Simulation summary

Formula  Space group  Case  Functional  Remark  Result
Si<sub>2</sub>Se<sub>3</sub>  Cmcm  -  r2SCAN+rVV10  -  magnetic moment 0.0 μB/atom
Pd<sub>10</sub>In<sub>7</sub>  P-31m  -  r²SCAN  -  E<sub>f</sub> -0.5 eV atom⁻¹
Ta<sub>3</sub>V<sub>5</sub>Ru<sub>16</sub>ZnSi<sub>7</sub>  I-4m2  -  r²SCAN  -  maximum local moment m<sub>max</sub> 1.38 μ_B; volume magnetization μ<sub>0M</sub> 0.00 T; magnitude of the spin polarization at the Fermi level 0.00 %; lowest energy among non-FM spin configurations, referenced to FM -10 meV per magnetic atom
Au<sub>5</sub>SbS<sub>4</sub>  P-1  -  PET-MAD, harmonic, on a structure that the potential relaxed and DFT didn't  -  minimum optical mode frequency at Γ from a machine-learning force field (MLFF, imaginary modes negative) 14 cm^-1; highest Γ-point phonon frequency without LO-TO splitting (machine-learning potential) 390 cm^-1; minimum phonon frequency over cell-doubling q-points with a machine-learned interatomic potential (negative values denote imaginary frequencies) 8 cm^-1; MLIP minimum phonon frequency ω<sub>min</sub> (negative if imaginary, otherwise 0) 0 cm^-1; MLIP maximum phonon frequency 391 cm^-1; MLIP-predicted mean phonon wavenumber 160 cm^-1
AlSbO<sub>4</sub> (aluminium antimonate)  P-42<sub>1</sub>m  -  r²SCAN  -  density ρ 5.76 g/cm3; decomposition energy (negative if stable) -106 meV atom⁻¹; E<sub>coh</sub> 5.23 eV atom⁻¹
AgTeO<sub>3</sub>  R3  (10-14) face  r²SCAN  perhaps lowered by a distortion  surface energy γ 0.2 J/m^2
Ni<sub>2</sub>FeCrO<sub>5</sub>  C2/m  -  r2SCAN+U  -  density ρ 5.57 g/cm3
CaScCCl  P6<sub>3</sub>mc  -  r²SCAN  -  average volume per atom 20 Å3/atom
AlW3Mo2O12  Cmmm  -  r2SCAN+U, by a search for non-collinear orders  -  total magnetization from a noncollinear calculation 0.00 μB per formula unit
Ca<sub>3</sub>CuNi<sub>2</sub>N<sub>3</sub>  Cccm  -  r²SCAN  -  density ρ 4.27 g/cm3; E<sub>coh</sub> 4.48 eV atom⁻¹
BaCuFeF6  P212121  -  r2SCAN+U  -  maximum local moment m<sub>max</sub> 3.43 μ_B; volume magnetization μ<sub>0M</sub> 0.00 T; lowest energy among non-FM spin configurations, referenced to FM -6 meV per magnetic atom
trigonal NaCo2F6  P312  -  r2SCAN+U  -  shear modulus μ 21 GPa; Young's modulus 54 GPa
BaMn<sub>3</sub>FeF<sub>11</sub>  C2  -  r²SCAN  -  density ρ 4.09 g/cm3; decomposition energy (negative if stable) 45 meV atom⁻¹; E<sub>coh</sub> 4.68 eV atom⁻¹
AgAu<sub>5</sub>Se<sub>3</sub>  Imma  -  r2SCAN+rVV10  -  density ρ 11.57 g/cm3; decomposition energy (negative if stable) 56 meV atom⁻¹; E<sub>coh</sub> 3.40 eV atom⁻¹; density of states at the Fermi energy 0.03 per eV per atom
Cu2MgGeTe4  I-42m  -  r2SCAN+rVV10  -  shear modulus μ 21 GPa; Young's modulus 56 GPa
HfNbNi<sub>2</sub>  C2/m  -  r²SCAN  -  density ρ 10.60 g/cm3; decomposition energy (negative if stable) 78 meV atom⁻¹; E<sub>coh</sub> 5.82 eV atom⁻¹; density of states at the Fermi energy 0.74 per eV per atom
Ni2Mo3Cl14  P-1  -  r2SCAN+U+rVV10  -  bulk elastic modulus 14 GPa
LiCrO<sub>2</sub> (lithium chromite)  R-3m  -  r2SCAN+U  -  density ρ 4.28 g/cm3
W4Sb2Se11  P1  -  optB86b-vdW  -  average volume per atom 25 Å3/atom
LaCu<sub>3</sub>AlTc<sub>3</sub>O<sub>12</sub>  R-3  -  HSE  -  calculated bandgap 1.7 eV
YMg3N3  R-3m  -  r²SCAN  -  calculated bandgap 0.8 eV
Ca<sub>3</sub>MoO<sub>5</sub>  P3  -  r²SCAN  -  average volume per atom 13 Å3/atom
NaCdAs  Pnma  -  r2SCAN+rVV10  -  density ρ 5.23 g/cm3; decomposition energy (negative if stable) -111 meV atom⁻¹; E<sub>coh</sub> 2.34 eV atom⁻¹
Yb<sub>2</sub>MoN<sub>4</sub>  Fd-3m  -  r²SCAN  -  maximum local moment m<sub>max</sub> 0.78 μ_B; volume magnetization μ<sub>0M</sub> 0.00 T; magnitude of the spin polarization at the Fermi level 0.00 %; lowest energy among non-FM spin configurations, referenced to FM -10 meV per magnetic atom
BiRuO<sub>3</sub>(OH)<sub>2</sub>  Cc  -  HSE  -  calculated smallest direct band-gap energy E<sub>g</sub>,dir 1.67 eV
SrSb<sub>2</sub>  P2<sub>1</sub>/m  -  r2SCANh  -  magnetic moment 0.0 μB/atom
CaAuSb  P6<sub>3</sub>/mmc  -  r2SCAN+rVV10  -  shear modulus μ 29 GPa; Young's modulus 75 GPa
SrCuF6  P-1  -  the RPA on formation and cohesion (on r2SCAN's orbitals)  -  compound formation energy from RPA total energies -2.21 eV atom⁻¹; RPA cohesive energy 3.35 eV atom⁻¹
ScGa<sub>2</sub>AlO<sub>6</sub>  R3  -  r²SCAN  -  magnetic moment 0.0 μB/atom
ScGa<sub>4</sub>N<sub>5</sub>  Cmc2<sub>1</sub>  -  r²SCAN  -  average volume per atom 12 Å3/atom
Sr<sub>2</sub>Zn<sub>2</sub>TiN<sub>4</sub>  Aea2  -  r²SCAN  -  magnetic moment 0.0 μB/atom
Ni3Pt2Cu3  R-3m  -  r²SCAN  -  magnetic moment 0.3 μB/atom